First-principles data

DFT-HSE06 gives a zirconium–oxygen defect pair (Zr$_{\mathrm{Y}}$–O$_{\mathrm{i}}$) in cubic Y$_{2}$O$_{3}$ (ground-state configuration in each charge state) (remark: not checked against measurements) an ε(+1/-1) − E$_{VBM}$ at ΔV/V = -1.5% (hydrostatic) of 1.839 eV, an ε(+1/-1) − E$_{VBM}$ at ΔV/V = +1.5% (hydrostatic) of 1.834 eV, an ε(+1/-1) − E$_{VBM}$ at -2% (001) biaxial strain, lowest-energy orientation of 1.855 eV, an ε(+1/-1) − E$_{VBM}$ at +2% (001) biaxial strain, lowest-energy orientation of 1.822 eV, an ε(+1/-1) − E$_{VBM}$ for the lowest-energy orientation under [110] uniaxial stress at -1% strain of 1.842 eV and an ε(+1/-1) − E$_{VBM}$ for the lowest-energy orientation under [110] uniaxial stress at +1% strain of 1.846 eV.

r²SCAN ΔSCF on r²SCAN+rVV10 geometries gives a C atom (in C4H10AlO; bonded to 3 H and C; one of 2 alike) of the adsorbed product of the step O-H* + AlMe2(OiPr) → O-AlMe(OiPr)* + CH4 on am-SiO$_{2}$ with a surface OH concentration of 4.1 per nm² (coverage = 0.69/nm2) (remark: its lab check passed, but had no case like this; one small patch, and a learned potential made the glass; the surface is metastable, as it has a lower form; the product may have lower forms) a C 1s core ionization energy (relative to the vacuum level of the surface with no adsorbate, calibrated using one experimental peak) of 290.10 eV.

rev-vdW-DF2 gives an ordered monolayer of the phosphonic acid C18H39O3P (R-PO(OH)2 → RPO3H* + H*, R = octadecyl, H* on a surface anion) on bare RuO2(110) (3.4 molecules per nm², 2 per cell) (remark: not checked against measurements; r2SCAN+rVV10's magnetism here may be an artefact) a work function of the surface without the monolayer of 5.68 eV.

r²SCAN+rVV10 predicts that the reaction Si-O + HBr → Si-Br + H-O of one molecule with one Si-O bond in amorphous phase of Si$_{4}$O$_{5}$N$_{2}$ (one representative site, d(Si–O) = 1.64 Å, ∠Si–O–Si = 117°, attacked Si bound to 3 O + 1 N, leaving O to 2 Si) (remark: this method missed its lab check on reaction energies; a learned potential made the glass) has a net reaction energy E$_{rxn}$ (reference: molecule in vacuum and empty glass matrix, negative values favorable) of 1.90 eV.

HSE06 on r²SCAN+rVV10 geometries gives Sr-doped polar orthorhombic Hf$_{0.5}$Zr$_{0.5}$O$_{2}$ (Pca2₁) with Sr on 3.12% of cation sites and charge-compensating vacancies on 1.56% of O sites (in-plane lattice fixed to the polar phase's (001) plane at -2% biaxial strain, most stable orientation of this phase, one Zr$_{16}$Hf$_{15}$SrO$_{63}$ special quasirandom structure) (remark: not checked against measurements) an offset of the highest occupied level from that of the polar Pca2_1 film, aligned at the anions of -0.04 eV and an E$_{CBM}$ − E$_{CBM}$(polar Pca21 film), aligned at the anions of -0.08 eV.

rev-vdW-DF2 gives MoOCl$_{4}$ on clean CoSi$_{2}$(111) with a Si-Co-Si trilayer termination (coverage 0.91 per nm², reacted: split into MoOCl2 (on Co and Si), Cl (on Si) and Cl (on Co and Si), 2 Mo-Cl bonds opened) (remark: not checked against measurements; other products may be lower) an energy change on reactive adsorption of the gas-phase molecule (negative if exothermic) of -3.75 eV.

HSE06 on r²SCAN geometries predicts that an O atom (neighbours Ga at 1.91 Å (which has 3 O), Zn at 2.01 Å (4 O), Zn at 2.09 Å (4 O), Zn at 2.11 Å (4 O); 3.04 Å from the defect) at an O vacancy holding one H (charge 0; as H on metal; the missing O was bonded to 1 Ga and 2 Zn; nearest metals Ga at 1.6 Å, Zn at 1.9 Å, Zn at 1.9 Å, Zn at 2.9 Å and Ga at 3.2 Å) in gallium zinc oxide (amorphous, 1 Ga per 5 Zn) (remark: a learned potential made the glass; it may ionize in a larger cell; this form is never the stable one in HSE06) has a site-projected s spin magnetisation (PAW sphere) of 0.006 electrons and a p contribution to the atom's net spin in its projector augmented-wave (PAW) sphere of 0.055 electrons.

r²SCAN ΔSCF on r²SCAN+rVV10 geometries predicts that a W atom (in F5W; bonded to 5 F, and to 2 N of the surface) of reacted WF6 (split into F5H2NW (with NH2 from the slab, on N) and F (on Al)) on AlN(10$\bar{1}$0) with 1 ML of NH$_{2}$ on Al and 1 ML of H on N (1 ML = one per top-layer atom of that element) (coverage = 1.08/nm2) (remark: not checked against measurements; other products may be lower; less sure, as electrons probably drifted into a level that the hole pulls down; less sure for a transition metal in a compound) has a W 4f7/2 chemical shift referenced to the tungsten atom bonded to 6 F in the free WF$_{6}$ molecule of -4.85 eV and a screening contribution to the W 4f7/2 binding energy shift with respect to W bound to 6 F atoms in gaseous WF$_{6}$ of -2.03 eV.

PBEsol ΔSCF on r²SCAN+rVV10 geometries gives an N atom (in C8H25HfN4; bonded to 2 C and Hf; one of 3 alike) of reacted Hf(NMe2)4 (split into C6H18HfN3 (on O) and C2H7N (with H from the slab, with no bond to the surface)) on GaN(10-10), with one OH on each top Ga and one H on each top N (coverage 1.01 per nm²) (remark: its lab check passed, but had no case like this; other products may be lower) a N 1s core ionization energy (relative to the vacuum level of the surface with no adsorbate, calibrated using one experimental peak) of 401.71 eV and a nitrogen 1s core-electron binding energy shift (ΔCEBE) from the same level in the substrate of -0.62 eV.

optB88-vdW//rev-vdW-DF2 gives the reaction PF* → F* + P* on Mo/Si-terminated tetragonal MoSi2(110) (remark: not checked against measurements) a reaction energy with each species adsorbed separately of -1.42 eV.

DFT-r2SCAN predicts that Si diffusion along the coincidence interface of Ru(0001) with N-terminated TiN(111) (16:13 heterointerface supercell, azimuthal angle 13.9°, misfit strain of 0.3% and 0.3% accommodated in TiN) (remark: this method missed its lab check; an idealized interface) has a relative energy of substitutional Si, referenced to the most stable Si state there of 0.00 eV and a substitutional silicon–ruthenium vacancy pair energy relative to the most stable silicon state there of 0.76 eV.

HSE06 ΔSCF on r²SCAN+rVV10 geometries predicts that a Ta atom (in C8H24N4Ta; bonded to 4 N, and to 2 O of the surface) of the adsorbed product of the step O-H* + Ta(NMe2)5 → O-Ta(NMe2)4* + HNMe2 on am-HfO$_{2}$ with a surface OH concentration of 6.7 per nm² (coverage = 0.84/nm2) (remark: its lab check passed, but had no case like this; one small patch, and a learned potential made the glass; its calibration, in a metal, may not carry over; the product may have lower forms; less sure for a transition metal in a compound) has a Ta 4f7/2 core ionization energy (relative to the vacuum level of the surface with no adsorbate, calibrated using one experimental peak) of 29.83 eV.

DFT-r2SCAN predicts that platinum replacing magnesium in periclase (MgO) (charge state +2) (remark: such values missed their lab check, which had only other elements; the frozen core may make Mg's shifts 10 to 20% too large) has a ΔE$_{B}$(Mg 2p) relative to the perfect crystal (initial state, mean of 9 atoms 3.0 Å from the defect centre) of 0.84 eV.

rev-vdW-DF2//r²SCAN+rVV10 gives the reaction 1/2 Br2(g) → Br(surface) on initially bare Mo(211), after adsorbing 6.2 Br per nm² (0.97 nm² cell) (remark: r2SCAN+rVV10 missed its lab check; r2SCAN+rVV10's magnetism here may be an artefact) an integral reaction energy at this coverage, averaged from zero coverage of -2.80 eV and a mean energy of reaction for raising the coverage from 4.1 per nm² to this value of -2.28 eV.

HSE06 on r²SCAN geometries predicts that an H atom (of a hydroxyl; nearest O at 0.992 and 1.67 Å; its O has Ga at 1.88 Å (which has 4 O), In at 2.23 Å (6 O)) at interstitial H (charge +1; as a hydroxyl; nearest metals Ga at 2.5 Å, Ga at 2.5 Å, In at 2.8 Å, In at 2.8 Å and Ga at 3.2 Å) in InGaZnO$_{4}$ (amorphous) (remark: such values missed their lab check, which had only other elements; a learned potential made the glass; includes a lasting rearrangement of the glass) has a ²H quadrupolar coupling constant (C_Q) of 0.209 MHz and a quadrupolar asymmetry parameter η$_{Q}$ of 0.09.

DFT-r2SCAN gives an ordered alloy formed by replacing 1 out of every 16 Ge atoms with Si in Ge (#227) (cell formula Ge$_{15}$Si, SG R3m, charge 0, tensile axis [111], other σ$_{ij}$ = 0) a lateral strain normal to both the tensile axis and [1$\bar{1}$0] at 1% elongation of -0.2 %, a lateral strain normal to both the tensile axis and [1$\bar{1}$0] at 2.5% elongation of -0.4 %, a lateral strain normal to both the tensile axis and [1$\bar{1}$0] at 5% elongation of -0.6 %, a lateral strain normal to both the tensile axis and [1$\bar{1}$0] at 7.5% elongation of -0.8 %, a lateral strain normal to both the tensile axis and [1$\bar{1}$0] at 10% elongation of -1.0 % and a lateral strain normal to both the tensile axis and [1$\bar{1}$0] at 12.5% elongation of -1.1 %.